DFT results

compound  system  functional  remark  desorption energy of the etch product [eV]
F-terminated m-HfO2(-111) (18.3 F nm⁻²)  reaction Hf(NMe2)* + 3 F* → Hf vacancy + HfF3(NMe2)(g) at a top Hf atom (originally bonded to 6 F; already out on the surface, 6.3 Å from its lattice site), in a rebuilt form of the surface, 1.31 nm² cell  r2SCAN+rVV10  not checked against measurements; includes a rearrangement of the surface; the surface has many rebuilt forms, and lower ones may exist; the surface is metastable, as it has a lower form  2.95
α-AlF3(01-12) with one added AlF3 unit  reaction Al(PEt3)2* + 3 F* → AlF3(PEt3)2(g) at the added Al atom (originally bonded to 5 F), 1.92 nm² cell  r2SCAN+rVV10  not checked against measurements; a state may be metastable  3.87
bare amorphous Al2O3 surface  reaction AlCl3(PMe3)2* + 3 H* (on O) → Al vacancy holding 3 H + AlCl3(PMe3)2(g) at a top Al atom (originally bonded to 3 O), 1.11 nm² cell  rev-vdW-DF2//r2SCAN+rVV10  not checked against measurements; a state may be metastable; crowded by its periodic images; one patch of a glass that a learned potential made  1.85